Computed values

Compound & Space group & Case & Theory & Least direct gap by G0W0 from HSE06 [eV] & Excess of the least direct gap over the band gap by G0W0 from HSE06 [eV] \\
\hline
K$_8$Pb$_2$O$_7$(O$_2$) & No. 1 & - & G₀W₀@HSE06 & 4.39 & 0.08 \\
Cs$_2$Ba$_2$OTe$_2$ & No. 139 & - & G₀W₀@HSE06 & 4.49 & 0.00 \\
B$_2$S$_3$ & No. 8 & - & G₀W₀@HSE06 & 4.64 & 0.04 \\
AgSbTeS & Pnma & start: HSE06 & G₀W₀@HSE06 & 1.88 & 0.09 \\
GaTe$_3$Cl$_4$ & No. 1 & start: HSE06 & G₀W₀@HSE06 & 2.70 & 0.00 \\
RbBi3S5 & Pnma & - & G₀W₀@HSE06 & 2.27 & 0.03 \\
Na$_2$Cd$_{12}$Se$_2$S$_{13}$ & No. 1 & start: HSE06 & G₀W₀@HSE06 & 1.97 & 0.00 \\
Na$_4$CdOF$_4$ & No. 139 & - & G₀W₀@HSE06 & 4.11 & 1.73 \\